Formula & Symmetry & Functional & Remark & Mixing energy relative to CuGe$_{4}$ and CuGa$_{4}$ in the P3121 structure [meV atom⁻¹] \\
\hline
CuGaGe$_{3}$ & P3$_{1}$21 & optPBE-vdW & doubtful: it includes the strain energy of another functional's geometry & -1.459 \\
Cu$_{3}$Ga$_{8}$Ge$_{4}$ & C2 & optPBE-vdW & doubtful: it includes the strain energy of another functional's geometry & -21.06 \\